DFT results

crystal; symmetry; system; method; remark; result
Ir; No. 225; interstitial hydrogen atom, another low site, H next to 4 Ir, 1.67 Å from the nearest ideal Ir site; DFT (r2SCAN); -; nearest H–Ir separation 1.77 Å
normal Hf-O bond near the interface of a-HfO2 on a-In2O3; -; 2.0 Å into the amorphous HfO2 from interface 1, total charge 0, reaction: Hf-O + H2O → Hf-OH + H-O; DFT (r2SCAN); "one path at one site in one model; the bonds that change differ from those named; may include a change elsewhere in the stack; only H's modes are counted, with one too many at the saddle; not checked against measurements"; "zero-point energy correction to the forward activation energy, with hydrogen 0.007 eV; zero-point energy correction to the forward activation energy, with deuterium 0.005 eV; ZPE(transition state) − ZPE(final state) for hydrogen 0.011 eV; zero-point correction to the reverse barrier with deuterium 0.008 eV; zero-point energy of the products minus that of the reactants, with hydrogen -0.004 eV; ZPE correction to the reaction energy (D) -0.003 eV"
an isolated pair of neutral Li and Ga atoms; -; lowest electronic state found, the interaction energy over the bare nuclei's repulsion; scalar-relativistic r2SCAN; not checked against measurements; "Coulomb screening factor for atoms 0.07 Å apart 0.591; Coulomb screening factor for atoms 0.1 Å apart 0.495; Coulomb screening factor for atoms 0.125 Å apart 0.431; Coulomb screening factor for atoms 0.15 Å apart 0.377; Coulomb screening factor for atoms 0.2 Å apart 0.287; Coulomb screening factor for atoms 0.25 Å apart 0.220"
Rh(Me-amd)(CO)2 adsorbed on Rh(111); -; Me-amd: N,N'-dimethylacetamidinate; rev-vdW-DF2; this method missed its lab check; "chemisorption or physisorption energy (negative if bound) -3.56 eV; ΔE_f (vs. Rh(s), CH4(g), NH3(g), H2O(g), H2(g)) 5.60 eV"
TiBr4 on amorphous Al2O3 with 7.2 OH/nm²; -; coverage 0.90 per nm², intact; RPBE-D3//r2SCAN+rVV10; "not checked against measurements; partly dissociated, with a bond stretched by over 18%; one small patch, and a learned potential made the glass; the surface is metastable, as it has a lower form; a bond of the surface opens"; E_slab+ads − E_slab − E_ads,free -1.33 eV
the reaction SiH3CH2CHCH2* → SiH2CH2CHCH2* + H* on Co/Si-terminated CoSi(100); -; -; harmonic transition-state theory on r2SCAN+rVV10//rev-vdW-DF2; "the same calculation in rev-vdW-DF2 missed its lab check on barriers; the barrier may be too low, as DFT didn't follow the whole path; it probably has a faster way to split; the slab's lower magnetic state isn't used"; "log10 of the forward rate coefficient in s⁻¹ at 200 °C 11.2; log10 of the forward rate coefficient in s⁻¹ at 300 °C 11.4; log10 of the forward rate coefficient in s⁻¹ at 400 °C 11.6; log10 of the site-normalized backward rate constant in s⁻¹ at unit coverages, 300 °C 6.5; log10 of the probability of reaction per surface impingement from the gas at 300 °C 0.0"
(11-24)[1-100] symmetric tilt GB in hcp Zr; -; -; DFT (r2SCAN); "a lower structure may exist; may depend on the cell's size"; min. Zr-Zr interatomic distance, d_min 3.01 Å
missing oxygen atom in amorphous In-Ga oxide with an In-to-Ga atomic ratio of 1:5; -; 180-atom sample no. 4; DFT (r2SCAN); "a learned potential made the glass; not checked against measurements"; "average site energy over all O sites, referenced to the lowest-energy configuration found, q = +2, local relaxation only 1.61 eV; std. dev. of the energy over all O sites, charge +2, locally relaxed structures 0.83 eV"
the gas-phase dissociative electron attachment e⁻ + BMe(OEt) → B(OEt)⁻ (as loosely held pieces) + CH3; -; -; ωB97M-V//ωB97X-D3(BJ); not checked against measurements; thermochemical threshold at 0 K 1.49 eV
decomposition CH3NH* → CH3N* + H* over Si-terminated PtSi(011), indexed with b < a < c; -; -; harmonic transition-state theory on optB88-vdW//rev-vdW-DF2; "the same calculation in rev-vdW-DF2 missed its lab check on barriers; the surface itself rearranges"; log10 of the site-normalized backward rate constant in s⁻¹ at unit coverages, 300 °C 3.1
gas-phase dissociation TaCl4(OtBu)⁻ → TaCl3(OtBu) + Cl⁻; -; -; ωB97M-V//ωB97X-D3(BJ); not checked against measurements; dissociation energy D_0 2.45 eV
polar orthorhombic Hf0.5Zr0.5O2 (space group Pca2₁); -; (101) film at +2% biaxial strain, one quasi-random Hf16Zr16O64 cell; r2SCAN+rVV10; -; "average effective coordination number of Hf 6.7; mean interatomic distance from Hf to its bonded neighbors 2.144 Å; average effective coordination number of Zr 6.7; mean interatomic distance from Zr to its bonded neighbors 2.155 Å; average effective coordination number of O 3.4; mean interatomic distance from O to its bonded neighbors 2.149 Å"
freestanding (001)-oriented HfO2 thin film 3 cation layers thick, cut from the ferroelectric orthorhombic Pca2_1 phase; -; polar axis c, 1×2 cell, with 1 × (O²⁻ added on the positive face and O²⁻ taken off on the negative face) per 52 Å² cell; PBEsol on r2SCAN+rVV10 geometries; "not checked against measurements; it may have no barrier to the lower form; only metastable"; "γ_surf (mean of both faces) 1.98 J/m2; relative energy ΔE referenced to monoclinic P21/c bulk 1136.7 meV per cation; total-energy difference from the pristine slab per charge pair introduced at the surfaces (negative = stabilizing) -2.163 eV; ΔE_vac (P+ surface minus P− surface) 0.71 eV"
clean (0001) surface of ruthenium; -; "bis(cyclopentadienyl)ruthenium adsorbed on a full inhibitor layer of (dimethylamino)trimethylsilane (bound by SiMe3(NMe2) → SiC5H14N* + ½ H2; 1.9 per nm²), 1.57 nm² cell, gas at 10 Pa"; transition-state theory on optB88-vdW//r2SCAN+rVV10; "not checked against measurements; with estimated vibrations"; log10(θ) at adsorption-desorption equilibrium for the intact molecule, 250 °C, reactions ignored -6.8
surface reaction CoCl2* + Si* → CoCl* + SiCl* on the Si-terminated CoSi2(111) surface; -; -; RPBE//rev-vdW-DF2; this method puts whole depositions too far uphill; reaction energy for separately adsorbed reactants and products -0.54 eV
aluminum and vanadium co-doped ZrO2, monoclinic P21/c polymorph, 6.25% and 6.25% of cation sites respectively; -; stress-free, one quasi-random Zr28Al2V2O64 cell; r2SCAN+rVV10; -; "mean net Bader charge of Al 2.59 e; mean net Bader charge of Zr 2.68 e; mean net Bader charge of V 2.36 e; mean net Bader charge of O -1.33 e"
amorphous phase of In-Ga-Zn-O with 1:1:2 cation stoichiometry; -; "O atom (bonded to 2 Ga and 1 Zn; 3.99 Å from the defect) at interstitial H (charge -1; as a hydroxyl; nearest metals Ga at 2.3 Å, Zn at 2.4 Å, Zn at 2.5 Å, Zn at 2.5 Å and In at 3.1 Å)"; LAK on r2SCAN geometries; "such values missed their lab check; a learned potential made the glass; it may ionize in a larger cell; metals trap two of the electrons, and in HSE06 such forms are almost never as stable as charge +1"; ¹⁷O quadrupole coupling C_Q (eQV_zz/h) 3.63 MHz
amorphous phase of In-Ga-Zn-O with 1:3:2 cation stoichiometry; -; "O atom (neighbours Ga at 1.89 Å (which has 4 O), Ga at 1.95 Å (3 O), In at 2.24 Å (6 O), In at 2.32 Å (6 O); 3.28 Å from the defect) at an O vacancy holding one H (charge 0; as H on metal; the missing O was bonded to 2 Ga and 1 Zn; nearest metals Ga at 1.7 Å, Zn at 1.9 Å, Ga at 1.9 Å, Ga at 2.9 Å and Zn at 3.5 Å)"; HSE06 on r2SCAN geometries; "not checked against measurements; a learned potential made the glass; this form is never the stable one in HSE06"; "Fermi contact coupling A_iso of ¹⁷O -71.4 MHz; smallest-magnitude ¹⁷O A-tensor principal component -59.6 MHz; principal ¹⁷O HFCC (middle in magnitude) -59.9 MHz; ¹⁷O hyperfine principal value (largest in magnitude) -94.6 MHz"
amorphous SiO2 with 4.1 Si-CH3 groups/nm²; -; "surface Si atom (bonded to 2 O and C, and to O of the adsorbate; 1.8 Å below the adsorbate-free surface's top heavy atom) beside reacted tBuCOOH (turned into C6H13O2 (with CH3 from the slab, on Si)), coverage 0.69 per nm²"; r2SCAN+rVV10; "one small patch, and a learned potential made the glass; other products may be lower"; "d(Si–O) 1.64 Å; d(Si–C) 1.82 Å; r(Si_surf–O_ads) 1.63 Å"
aqueous Ti-O scission with F⁻ as the etching species (Ti(OH)3-OTi(OH)3 cluster for TiO2); -; 3 further explicit waters, etchant at 1 mol/L, a path on which the metal first binds the new group; r2SCAN-D4/SMD//B3LYP-D4; "this method missed its lab check; the metal has fewer neighbors than in many solids, so may react far more easily than its film; the metal may hold too few waters; ωB97M-V's barriers on metals are below measured ones; forms with a further bridge, which can be much lower, were left out"; "Gibbs energy of activation at 25 °C taken as the largest increase from the reactants or any preceding minimum 42.3 kJ/mol; log10(k_Eyring/s⁻¹) per bond at 25 °C with 1 mol/L etchant 5.4"
amorphous Ga2O3; -; "O atom (neighbours Ga at 1.86 Å (which has 3 O), Ga at 1.89 Å (4 O), Ga at 2.05 Å (5 O); 1.7 Å from the defect) at an O vacancy (charge +1; the missing O was bonded to 3 Ga; nearest metals Ga at 1.7 Å, Ga at 1.7 Å, Ga at 1.8 Å, Ga at 3.7 Å and Ga at 3.7 Å)"; HSE06 on r2SCAN geometries; "a learned potential made the glass; this form is never the stable one in HSE06"; "atomic s spin population ρ_s in the PAW sphere 0.009 electrons; p-projected spin density integrated over the atomic PAW sphere 0.073 electrons"
second transition state in the aqueous cleavage of the Si-O bond of Si(OSiH3)(OH)2-OSiH3 (a cluster model of SiO2) by water (helped by ethylenediamine); -; "3 further explicit waters, etchant at 1 mol/L, associative path; at this point: Si-O breaks"; B3LYP-D4/C-PCM; -; "Si-O bond distance (bond to the leaving group) 2.310 Å; absolute value of the imaginary frequency 187 cm⁻¹"
β-Si3N4(0001) (6.0 NH2/nm², 6.0 NH/nm²); -; "Al atom (in C3H9AlNO; bonded to O and N, and to 3 N of the surface) of the adsorbed product of the step N-AlMe(OiPr)* + NH3 → N-Al(NH2)(OiPr)* + CH4 (earlier: AlMe2(OiPr) monomer binds at N-H and loses Me as CH4), coverage 0.67 per nm²"; r2SCAN on r2SCAN+rVV10 geometries; the product may have lower forms; "ground-state partial charge on Al from Bader analysis 2.45 e; Q_Bader of Al (final state, incl. core-hole charge) 2.77 e; screening electrons gained by the adsorbate with the core hole (Bader count, which overstates charge transfer) 0.44"
Ni_5 on clean W-terminated WC(0001); -; lowest flat-lying form; r2SCAN+rVV10; -; "d_min(Ni-Ni) in the cluster 2.57 Å; shortest bond length to surface W 2.37 Å; overall charge state of the cluster from Bader charge analysis -1.76 e; total Hirshfeld spin moment of the cluster 0.0 μ_B; E_adh, frozen free-cluster reference (positive = bound) 15.61 eV"
GaN (P63mc) with Ge on 2.08% of the Ga sites (9.2×10²⁰ cm⁻³); -; periodic array of neutral dopants, at the undoped r2SCAN lattice, no spin-orbit coupling; TASK on r2SCAN geometries; not checked against measurements; "E_F relative to the CB edge (undoped host, rigid bands, equal number of added electrons) 1.155 eV; g(E_F) of the undoped host in the rigid-band model at equal electron concentration 1.6e+21 per eV per cm³"
the gas-phase ion-pair formation e⁻ + AlMePh → AlMe⁺ + Ph⁻ + e⁻; -; -; r2SCAN-D4//ωB97X-D3(BJ); not checked against measurements; thermochemical threshold at 0 K 9.12 eV
clean (110) surface of molybdenum; -; "reaction MoO2Cl2 → MoO2Cl* + Cl* at a full inhibitor layer of ethanethiol (bound by EtSH → C2H5S* + ½ H2; 5.9 per nm²), less one molecule per cell,, 1.54 nm² cell, gas at 10 Pa"; transition-state theory on optB88-vdW//r2SCAN+rVV10; "not checked against measurements; from a constrained structure, not a true saddle; the adsorbed precursor is ionized, so this holds only at about one per cell; the rate leaves out the wait in a deeper state, so may be far too fast; the top may be a constrained point on the way into the layer; with estimated vibrations"; "Arrhenius activation energy E_a with the adsorbed state as initial state, T = 400 °C 0.00 eV; lg(k/s⁻¹) for the reaction starting from the adsorbed state, 400 °C 12.2"
wurtzite GaN; No. 186; nitrogen-site oxygen, in its lowest form at each charge; hybrid DFT (HSE06); not checked against measurements; "charge-state +1 relaxation volume, Fermi level pinned to the valence band edge 0.7 Å^3; relaxation volume ΔV_rel of the +1 charge state, Fermi energy at the conduction band edge 6.8 Å^3; dE_f/dε_∥ ((001) biaxial strain, tension positive, charge state +1, E_F = E_VBM) -42 meV/%; rate of change of formation energy with axial tensile strain, stress applied along [100] only, charge +1, electron chemical potential at the valence band maximum -14 meV/%"
ordered Hf0.5Zr0.5O2; No. 7; defect pair of hafnium-site aluminum and a vacancy on the oxygen sublattice, polar orthorhombic phase, Hf and Zr in alternate (001) planes, charge +2, spin 1/2, on the O site with 2 Hf and 2 Zr at a mean 2.19 Å, about C1 symmetry, nucleus: O with 2 Hf at 2.05 to 2.25 Å and 1 Zr at 2.10 Å, 2.62 Å from the atom with the most spin; hybrid DFT (HSE06); -; p-projected spin magnetization within the atom's PAW sphere 0.058 electrons
yttrium and tantalum co-doped ZrO2, monoclinic P21/c polymorph, 12.5% and 12.5% of cation sites respectively; -; stress-free, one quasi-random Zr24Y4Ta4O64 cell; r2SCAN+rVV10; -; "average effective coordination number of Y 6.7; mean interatomic distance from Y to its bonded neighbors 2.250 Å; average effective coordination number of Zr 6.7; mean interatomic distance from Zr to its bonded neighbors 2.143 Å; average effective coordination number of Ta 6.5; mean interatomic distance from Ta to its bonded neighbors 2.044 Å"
the reaction Ir(Cp)* + H* → Ir* + CpH* on Al/Ir-terminated IrAl(110); -; -; harmonic transition-state theory on RPBE//rev-vdW-DF2; only an estimate, as no saddle converged; "log10 k_fwd (s⁻¹ per site, unit coverages) at 200 °C -22.8; log10 k_fwd (s⁻¹ per site, unit coverages) at 300 °C -17.0; log10 k_fwd (s⁻¹ per site, unit coverages) at 400 °C -12.9; log10 of the site-normalized backward rate constant in s⁻¹ at unit coverages, 300 °C -3.2"
cluster of 5 Co atoms on TiN(111) where the next N layer is replaced in full by O; -; lowest flat-lying form; r2SCAN+rVV10; an idealized termination; "d_min(Co-Co) in the cluster 2.17 Å; shortest bond length to surface O 1.88 Å; overall charge state of the cluster from Bader charge analysis 1.95 e; total Hirshfeld spin moment of the cluster 11.4 μ_B; E_adh, frozen free-cluster reference (positive = bound) 5.35 eV"